r²SCAN gives cubic YBi3Cl12 in Im-3m a mean atomic volume of 38.6 Å³/atom.
vdW-DF-cx gives a sheet of 2H-TaS2 in P63/mmc (2 layers) an electronic DOS in a window of about ±0.2 eV centered on the Fermi energy of 0.758 states/eV per atom.
PBEsol gives a (010) film of NiTi (around 10 Å in thickness) an electronic DOS in a window of about ±0.2 eV centered on the Fermi energy of 1.015 states/eV per atom.
PBEsol predicts that the (11-20) surface of InAlPSb in P3m1 (6.4 Å film) has an electron affinity (EA) of 4.45 eV.